DFT results

## B1 ZnS
PBE+D3(BJ) results
remark: doubtful: it includes the strain energy of another functional's geometry
energy of formation: -0.63 eV per atom
observed: ZnS (zinc blende, F-43m): formation enthalpy -49.2 kcal/mol (298 K)

## VMo$_2$WSO$_7$ (#8)
PBE+D3(BJ) results
energy of formation: -1.78 eV per atom

## Cd$_3$S$_2$Se (#164)
MACE-MPA-0+D3(BJ) (machine-learned potential) results
energy of formation: -0.59 eV per atom

## ordered Sn$_{0.4}$Si$_{0.6}$ (#44)
PBEsol results
energy of formation: 0.14 eV per atom

## Cu4MnFe3O8 (R-3m)
PBE+U results
energy of formation: -1.37 eV per atom

## Ru2CB (R-3m)
LDA results
energy of formation: 0.47 eV per atom

## PbZnSe2 (P3m1)
r2SCAN+rVV10 results
energy of formation: -0.56 eV per atom

## BeCaS$_4$ (#14)
PET-MAD-S 1.6 (machine-learned potential) results
energy of formation: -0.96 eV per atom

## Sn$_4$Ir$_3$Fe (#146)
r2SCAN results
remark: not the ground state; doubtful: it includes the strain energy of another functional's geometry
energy of formation: 0.05 eV per atom

## CuPbH$_4$ (#123)
SCAN results
remark: doubtful: it includes the strain energy of another functional's geometry
energy of formation: 0.52 eV per atom

## WTa (#74)
PBE results
energy of formation: -0.10 eV per atom

## AsSbSeTe$_2$ (#44)
PBEsol results
energy of formation: 0.03 eV per atom

## ordered GeS$_{0.5}$Se$_{0.5}$ (#166)
LAK results
remark: doubtful: it includes the strain energy of another functional's geometry
energy of formation: 0.00 eV per atom

## AlGa$_2$InSb$_4$ (#25)
TPSS results
remark: doubtful: it includes the strain energy of another functional's geometry
energy of formation: -0.10 eV per atom

## GeSnSi$_2$O$_8$ (#143)
SevenNet-0 (machine-learned potential) results
energy of formation: -2.15 eV per atom

## FeB-type TiSi (#62)
PET-MAD-S 1.6 (machine-learned potential) results
energy of formation: -0.80 eV per atom
observed: formation enthalpy -39.2 kcal/mol (orthorhombic)